Calculated properties

Calculations on an ordered monolayer of the carboxylic acid C13H26O2 (R-COOH → RCOO* + H*, R = dodecyl, H* on a surface anion) on bare (100) surface of MgO (1-molecule cell, 3.79 molecules/nm²) with BEEF-vdW on rev-vdW-DF2 geometries (remark: this kind of calculation missed its lab check; such changes were mostly too negative) yield a change in work function on coating (the step in the vacuum level, with no band bending) of 0.95 eV.
Calculations on polar orthorhombic ZrO2 (space group Pca2_1) with 6.25% of the cations replaced by V and 3.12% of the anions replaced by N (stress-free, one Zr30V2O62N2 SQS, monodomain, 1 = long axis, 3 = polarization direction with fluorite as the nonpolar reference) with DFT-LDA (remark: not checked against measurements; functionals disagree widely) yield a piezoelectric constant e33 of -2.49 C/m².
With ωB97M-V/SMD//B3LYP-D4, we obtain for the first transition state in the aqueous cleavage of the Zr-O bond of Zr(OH)2F-OZr(OH)3 (a cluster model of ZrO2) by HF (3 further explicit waters, etchant at 1 mol/L, a path on which the metal first binds the new group; at this point: Zr-F forms) a Zr-O Wiberg bond order (bond to the leaving group) of 0.93, an intrinsic atomic orbital charge on the central Zr of 1.80 e, an intrinsic atomic orbital charge on the leaving O of -0.81 e and a Zr-F Wiberg bond order (forming bond) of 0.06.
With r²SCAN, we obtain for CdTe (F-43m, No. 216) (pure shear stress on the (111) plane in the [-1-12] direction) (remark: past the first instability in r2SCAN) a true shear stress (at 28% shear strain) of 3.73 GPa, a true shear stress (at 31.5% shear strain) of 4.09 GPa, a true shear stress (at 35% shear strain) of 4.35 GPa, a true shear stress (at 38.5% shear strain) of 4.45 GPa, a true shear stress (at 40.2% shear strain) of 4.41 GPa and a true shear stress (at 42% shear strain) of 4.27 GPa.
With r²SCAN, we obtain for an ordinary Si-Si bond with an additional hydrogen atom close to the interface between SiO2 and fully relaxed Si0.25Ge0.75(001) (z = 0.7 Å into Si0.25Ge0.75, with z = 0 at interface 2) (remark: one site in one model; a metastable level in HSE06; the same calculation in HSE06 missed its lab check) a transition level above valence band of Si0.25Ge0.75 (+1/0) of 0.23 eV.
Calculations on O2 adsorbed on Si/Ti-terminated C54-TiSi2(131) (axes a < b < c) with rev-vdW-DF2 (remark: some starts fell apart, so it may be short-lived) yield a zero-point energy change on adsorption of 0.05 eV, a net Bader charge on the adsorbate of -1.34 e, a work function change on adsorption (one adsorbate per 1.11 nm²) of 0.52 eV and a highest harmonic wavenumber of the adsorbate of 766 cm-1.
Calculations on a Hf atom (bonded to 6 O at 2.10 to 2.29 Å and 1 N at 2.20 Å; bonded to the added N; 2.9 Å into the monoclinic HfO2(010) from the electrode's outer plane) at N on O's site (1.4 Å outside the electrode's outer plane) in a stack of monoclinic HfO2(010) between molybdenum(110) electrodes with LAK ΔSCF on r²SCAN geometries (remark: atoms' shifts narrowly missed their lab check; one small model of the interface; without the defect, a final state screened by an electron from the metal, up to 1 eV under the poorly screened one; a final state screened by an electron from the metal, up to 1 eV under the poorly screened one; the frozen core made Hf's shifts 21% too large in test molecules) yield a core-level Hf 4f binding-energy shift (relative to the same atom without the defect) of -0.29 eV.
Calculations on the substitutional-interstitial Ti-H pair (Ti on the Rh site) in Rh (Fm-3m, No. 225) (1.90 Å pair in a 108-site cell, 3 host atoms common to both first shells, H–Rh coordination number 3) with r²SCAN (remark: not checked against measurements) yield a binding energy (positive if they attract) of -0.204 eV.
With r²SCAN, we obtain for Ag at the Σ7 (321)[-111] symmetric tilt grain boundary in fcc Ir (substituting for Ir 1.4 Å from the boundary plane, one solute atom per 0.83 nm²) (remark: this method missed its lab check) a segregation energy from a substitutional site in bulk Ir (negative if bound) of -0.41 eV.
With r²SCAN, we obtain for the 48 Zn atoms in a-Ga-Zn-O (cation ratio Ga:Zn = 1:2) (quenched, defect-free, sample ID 6) (remark: not checked against measurements; a learned potential made the glass) a mean initial-state Zn 1s binding-energy shift (of the 42 bonded to 4 O, relative to the mean of all) of 0.00 eV and a mean initial-state Zn 1s binding-energy shift (of the 4 bonded to 5 O, relative to the mean of all) of -0.29 eV.
With ωB97M-V/SMD//B3LYP-D4, we obtain for Zr-N scission by HCl at an oxidized Zr nitride surface (aqueous, cluster model ZrF3-NH2) (with 3 extra waters treated explicitly, 1 mol L⁻¹ preassembled etchant, metal first coordinates the incoming group) (remark: this method missed its lab check; includes the metal's uptake of water; the metal may hold too few waters) a Gibbs energy of the reactant complex relative to the separated reactants (25 °C) of -172.6 kJ/mol, a Gibbs energy of the first transition state relative to the separated reactants (Zr-Cl forms, 25 °C) of -144.2 kJ/mol, a Gibbs energy of the intermediate relative to the separated reactants (with the bond whole and a new group other than water on the metal, 25 °C) of -166.4 kJ/mol, a Gibbs energy of the second transition state relative to the separated reactants (Zr-N breaks and H transfer, 25 °C) of -126.9 kJ/mol and a Gibbs energy of the product complex relative to the separated reactants (25 °C) of -181.5 kJ/mol.
Calculations on the decomposition of surface-bound CH3NCH to surface-bound CH2NCH and H on Si-terminated IrSi(011) (b < a < c) bearing an Si precoverage of 7.6 per nm² (slab cell with a surface area of 1.57 nm²) with r²SCAN+rVV10//rev-vdW-DF2 (remark: not checked against measurements) yield a reaction energy (each species adsorbed separately) of 0.33 eV.
Calculations on Ru(Me-amd)2(CO)2 adsorbed on Ru(10-15) precovered with 5.9 NH per nm² (1.69 nm² cell, Me-amd: N,N'-dimethylacetamidinate) with rev-vdW-DF2 (remark: the layer rearranges into a higher form than its reference, and a lower one may exist; the search may have missed a lower arrangement of the layer) yield a longest C-C bond length within the adsorbate of 1.52 Å, a longest Ru-C bond length within the adsorbate of 1.95 Å and a longest C-O bond length within the adsorbate of 1.25 Å.
Calculations on an O atom (bonded to 1 In and 3 Zn; 2.90 Å from the defect) at an O vacancy with one H 2.7 Å away (charge -1; as H on metal; the missing O was bonded to 1 In and 3 Zn; the metals nearest to the vacant site are In at 1.4 Å, Zn at 2.2 Å, Zn at 2.4 Å, Zn at 3.0 Å and In at 3.2 Å) in non-crystalline InGaZnO4 with LAK on r²SCAN geometries (remark: such values missed their lab check; a learned potential made the glass; metals trap two of the electrons, and in HSE06 such forms are almost never as stable as charge +1; includes a lasting rearrangement of the glass) yield a quadrupole coupling C_Q of ¹⁷O of 0.91 MHz.
Calculations on the reaction O-Ta(NMe2)4* + NH2 → O-Ta(NMe2)3(NMeCH2)* + NH3 (hydrogen abstraction by a radical; following O-H* + Ta(NMe2)5 → O-Ta(NMe2)4* + HNMe2; the grafted Ta is bonded to one O of the surface) on (101)-oriented alpha-cristobalite SiO2 with a silanol number of 4.9 OH/nm2 (all single silanols) (A_cell = 1.63 nm²) with r²SCAN+rVV10 (remark: not checked against measurements) yield a reaction energy (from the separated reactants to the separated products) of -0.95 eV, a reaction energy (from the separated reactants to the adsorbed products, before desorption) of -1.10 eV and a desorption energy of the gaseous product of 0.14 eV.
With rev-vdW-DF2, we obtain for AlI3 on Al/Co-terminated CoAl(110) with 17.6 preadsorbed Co atoms per nm² (slab cell with a surface area of 0.91 nm²) (remark: a pose with a barely broken bond is lower; close to its periodic image, so may depend on the cell's size; an adsorbate has partly split; an adsorbed state may be short-lived; it may split as it lands; a ligand has nearly left the adsorbed molecule) a shortest bond from adsorbate Al to surface Co of 2.38 Å, a shortest bond from adsorbate I to surface Co of 2.52 Å and a longest Al-I bond length within the adsorbate of 3.21 Å.